Computed values

DFT-PBEsol gives FeRu<sub>3</sub>Ga<sub>12</sub> in Amm2, no. 38 (+3.6% isotropic strain within the (001) plane) (remark: without LO-TO splitting) a maximum zone-center phonon frequency (no LO-TO splitting) of 341 cm-1.